First-principles data

r²SCAN molecular dynamics gives the recoil ejection of F from the surface of (-111) surface of monoclinic HfO2, originally clean, then dosed with 1.5 HF per nm² (kick along the outward normal to the F atom, which has 1 F-Hf bond to the surface and lies 0.07 Å below the highest atom, 1.31 nm² cell at 0 K, one trajectory after a recoil of 8.014 eV) a force pulling the F back (at 6.14 fs) of 2.94 eV/Å, a force pulling the F back (at 12.94 fs) of 2.34 eV/Å, a force pulling the F back (at 19.26 fs) of 1.78 eV/Å, a force pulling the F back (at 27.61 fs) of 1.19 eV/Å, a force pulling the F back (at 36.56 fs) of 0.82 eV/Å and a force pulling the F back (at 45.56 fs) of 0.59 eV/Å.
r²SCAN molecular dynamics predicts that the recoil ejection of F from the surface of clean Ge(100)-p(2×2) buckled-dimer surface after addition of 3.1 HF per nm² (kick along the outward normal to the F atom, which has 1 F-Ge bond to the surface and is outermost, 1.28 nm² cell at 0 K, one trajectory after a recoil of 5.242 eV) has a force pulling the F back (at 7.74 fs) of 3.20 eV/Å, a force pulling the F back (at 16.64 fs) of 2.38 eV/Å, a force pulling the F back (at 27.14 fs) of 1.37 eV/Å, a force pulling the F back (at 40.64 fs) of 0.73 eV/Å and a force pulling the F back (at 57.14 fs) of 0.39 eV/Å.